DFT results

crystal  symmetry  case  theory  remark  result
zircon-type HfSiO₄  -  Ti–vacancy complex (Ti_Hf–v_O), ground-state structure at each charge state q  r²SCAN  not checked against measurements  lowest principal value of the elastic dipole (positive if it expands the crystal) (charge 0) -16.9 eV; middle principal value of the elastic dipole (positive if it expands the crystal) (charge 0) -12.3 eV; highest principal value of the elastic dipole (positive if it expands the crystal) (charge 0) -12.1 eV
the reaction (CH3)3CNH2* → CH3C(CH2)(CH3)NH2* + H* on Ir(111) precovered with 3.1 acac per nm²  -  1.61 nm² cell, acac: acetylacetonate  r²SCAN+rVV10//rev-vdW-DF2  the same calculation in rev-vdW-DF2 missed its lab check on clean surfaces' barriers; the layer has a lower arrangement that the search missed; the layer rearranges into a higher form than its reference, and a lower one may exist; the search may have missed a lower arrangement of the layer; any barrier to entering the layer is left out  energy of the transition state relative to the gas-phase reactant -0.14 eV
reaction HfCpCl3* + SiCl3* → HfCpCl2* + SiCl4* on Si-terminated HfSi(210) (axes b < c < a)  -  -  harmonic transition-state theory on optB88-vdW//rev-vdW-DF2  the same calculation in rev-vdW-DF2 missed its lab check on barriers  log10 of the forward rate constant in s⁻¹ (200 °C, per site at unit coverages) -6.7; log10 of the forward rate constant in s⁻¹ (300 °C, per site at unit coverages) -3.0; log10 of the forward rate constant in s⁻¹ (400 °C, per site at unit coverages) -0.5
ferroelectric o-phase (Pca21) ZrO₂ (001) layer between two grounded W (110) contacts  -  8 cation planes thick, bcc W strained to fit the film, abrupt single-domain model, polarization counted from cubic fluorite, with 1 O added for each outermost cation at its top interface, polarized away from the top interface  LDA on r²SCAN+rVV10 geometries  not checked against measurements  shift of the top interface's electron barrier from the stoichiometric interface's 0.30 eV
hydroxylated m-HfO₂(1̄11) with terminal and bridging OH coverages of 2.3 and 2.3 nm⁻²  -  Cl atom (bonded to Hf of the surface) of reacted WCl6 (split into Cl5W (on Hf and O) and Cl (on Hf)), surface concentration Γ = 0.76 nm⁻²  r²SCAN ΔSCF on r²SCAN+rVV10 geometries  its lab check passed, but had no case like this; other products may be lower  core-level Cl 2p3/2 binding energy (from the vacuum level of the adsorbate-free surface, calibrated to one measured line) 202.74 eV
a-Ni₃Si  -  melt-quenched, collinear ferromagnetic initialisation  GGA-PBEsol  one sample is partly crystalline; a learned potential made the glass  rough share of the projected density of states at the Fermi level (on Ni) 97 %; rough share of the projected density of states at the Fermi level (on Si) 3 %
vanadium aluminum carbide (V₂AlC)  P6₃/mmc  Rh in an interstitial position (Rhᵢ)  RPBE on r²SCAN geometries  not checked against measurements  solution energy (against bulk Rh) 1.92 eV
wurtzite ZnS alloyed with Cd at 41.7% of the cation sites  -  zero external stress, single Zn₂₈Cd₂₀S₄₈ SQS cell, lowest-lying free (unconstrained) switching path found, 48-f.u. cell  r²SCAN+rVV10  not checked against measurements  switching barrier 78.5 meV per formula unit
aluminum nitride (AlN)  -  Au dopant on an Al site (Au_Al), charge +2, spin 1, about C3v symmetry, nucleus: Al with 4 N at 1.86 to 1.89 Å, 1.89 Å from the atom with the most spin, mean of 6 alike  HSE  -  quadrupole coupling eQVzz/h of ²⁷Al 4.92 MHz; field-gradient asymmetry η 0.61; net spin on the atom (in its Voronoi cell) 0.005 electrons; net s spin on the atom (in its PAW sphere) -0.001 electrons; net p spin on the atom (in its PAW sphere) -0.001 electrons; net d spin on the atom (in its PAW sphere) 0.005 electrons
gas-phase reaction Ta(CH₃)₃Cl₂ + HCl → Ta(CH₃)₂Cl₃ + CH₄  -  -  ωB97M-V//ωB97X-D3(BJ)  this method missed its lab check on activation energies  activation enthalpy at 298 K (from separated reactants, singlet path) 31.3 kJ/mol
Ga diffusion along the coincidence interface between Cu (111) and the N-terminated (0001) face of WC-type TaN  -  lattices matched 4:3 by surface cells, in-plane rotation 30°, TaN lattice strained to fit by -0.6% and -0.6%  RPBE  the same calculation in r2SCAN missed its lab check; an idealized interface  migration barrier of the pair of substitutional Ga and a vacancy on Cu sites (along [-101]) 0.55 eV; migration barrier of the pair of substitutional Ga and a vacancy on Cu sites (along [1-21]) 0.55 eV
amorphous In-Zn oxide (In:Zn = 2:1)  -  O atom (bonded to 3 In and 1 Zn at 1.92 to 2.47 Å), defect-free, quenched sample 5  HSE06 on r²SCAN geometries  such values missed their lab check; a learned potential made the glass  quadrupole coupling C_Q of ¹⁷O 1.21 MHz
a Ga dangling bond (backed by three N) with Ge in place of the Ga near the interface of Si3N4 on the polar faces of GaN  -  0.6 Å into the GaN from interface 1, the Ga face, (0001), of GaN against Si3N4  r²SCAN  one site in one model; the same calculation in HSE06 missed its lab check  transition level above valence band of GaN (+2/+1) 0.35 eV; transition level above valence band of GaN (+1/0) 0.86 eV
Rh 6-mer on Si(111) with a complete CH₃ termination of one CH₃ on every top Si atom  -  unreacted on the surface  HSE06+D3(BJ)//r²SCAN+rVV10  the same calculation in r2SCAN+rVV10 missed its lab check; an atom lies within the surface; may include a change of the surface itself; the lowest form lies wholly beneath the top layer; the flat form isn't level  energy of the heaped or upright form less the flat-lying form 0.09 eV
clean Al(111) surface  -  Cl atom (bonded to W, and to Al of the surface; one of 4 alike) of intact adsorbed WCl5, surface concentration Γ = 0.91 nm⁻²  r²SCAN ΔSCF on r²SCAN+rVV10 geometries  its lab check passed, but had no case like this; may be in another magnetic state  core-level Cl 2p3/2 binding energy (from the Fermi level, calibrated to one measured line) 198.29 eV
4H-SiC (P63mc) with Be on 6.25% of the C sites (3.0×10²¹ cm⁻³)  -  periodic array of neutral dopants, site beside 4 Si (quasi-cubic), at the undoped r2SCAN lattice, site symmetry 3m, no spin-orbit coupling  LAK on r²SCAN geometries  not checked against measurements; another form is close in energy, and other methods may prefer it; the valence band edge is ill-defined  computed mean energy of the second-lowest majority-spin impurity band in the gap (above the valence band edge) 0.92 eV; computed bottom of the second-lowest majority-spin impurity band in the gap (above the valence band edge) 0.48 eV; computed top of the second-lowest majority-spin impurity band in the gap (above the valence band edge) 2.12 eV; filling of the second-lowest majority-spin impurity band in the gap 81 %; share on Be of the second-lowest majority-spin impurity band in the gap 30 %; share on Be's neighbors of the second-lowest majority-spin impurity band in the gap 32 %
amorphous In-Ga-O with In:Ga = 2:1  -  O atom (bonded to 3 In; 2.76 Å from the defect) (the lower in shift of 2 such) at an O vacancy holding one H (charge +1; as H on metal; the missing O was bonded to 2 In and 1 Ga; nearest metals Ga at 1.9 Å, In at 2.1 Å, In at 2.2 Å, In at 3.4 Å and In at 3.6 Å)  r²SCAN  not checked against measurements; a learned potential made the glass; without the cell's charged background, about 0.2 eV higher per unit of positive charge; with the core hole its sign may differ  initial-state O 1s binding-energy shift (relative to its element's mean in the defect-free film) -0.11 eV; initial-state O 1s binding-energy shift (relative to the same atom without the defect) 0.16 eV
ZrO₂ (Pca2₁)  -  epitaxially strained to the (011) plane of the polar phase at -1% biaxial strain, in its own lowest-energy orientation  LDA  not checked against measurements  shortest edge of the pseudocubic cell 5.019 Å; middle edge of the pseudocubic cell 5.026 Å; longest edge of the pseudocubic cell 5.161 Å
clean GaAs(110) surface after uptake of 11.8 F atoms/nm²  -  periodic surface cell, 1.35 nm² in area  r²SCAN+rVV10  a rebuilt layer, which a real surface needn't reach  mean Bader charge (added F bonded to 2 Ga) -0.76 e; mean F-Ga bond length (added F bonded to 2 Ga) 1.914 Å
indium aluminum arsenide (InAl₃As₄)  P4̄3m  Ta in an interstitial position (Taᵢ), ordered alloy, chemical potentials referenced to the elemental phases  rev-vdW-DF2 with HSE06 band edges  a lower state may be missing; not checked against measurements  formation energy with Fermi level in mid gap 3.98 eV; most stable charge with Fermi level in mid gap 1 e
Ge(100)-(2×1), with one H on each dimer atom  -  gain peak (mostly the N-C stretch of CH3 bonded to N) in the infrared difference spectrum (after less before, reacting groups only, field normal to the surface, 20 cm-1 line width) of the step Ge-H* + Hf(NEtMe)4 → Ge-NEtMe* + HfH(NEtMe)3, 1.3 nm² cell  r²SCAN+rVV10  the product may have lower forms  harmonic wavenumber 999 cm-1
titanium silicide (TiSi₂)  Cmcm  Hf dopant on a Ti site (Hf_Ti)  PBEsol on r²SCAN geometries  not checked against measurements  solution energy (against bulk Hf and bulk Ti) 0.24 eV
gas-phase silylation Pt(MeCp)(CH3)3 + SiHCl3 → Pt(SiCl3)(MeCp)(CH3)2 + CH4  -  -  PBE0-D3(BJ)//ωB97X-D3(BJ)  not checked against measurements  reaction enthalpy at 298 K -159.5 kJ/mol
a-InGaZnO (In:Ga:Zn = 1:4:1)  -  nearest metal to an H on metal at an O vacancy holding one H (charge -1; with two electrons trapped on metals)  LAK ΔSCF on r²SCAN geometries  not checked against measurements; a learned potential made the glass; without the cell's charged background, about 0.2 eV higher per unit of positive charge; some sites may ionize in a larger cell; some sites include a lasting rearrangement of the glass; most sites are probably less stable than at charge +1  core-level Zn 2p binding-energy shift (relative to its element's mean in the defect-free film, lowest of 6 sites where that is Zn) -0.65 eV; core-level Zn 2p binding-energy shift (relative to its element's mean in the defect-free film, highest of 6 sites where that is Zn) 0.55 eV; core-level Zn 2p binding-energy shift (relative to its element's mean in the defect-free film, mean over the 3 sites where it's bonded to 3 O and 1 H) 0.07 eV; core-level Zn 2p binding-energy shift (relative to its element's mean in the defect-free film, mean over the 3 sites where it's bonded to 4 O and 1 H) -0.08 eV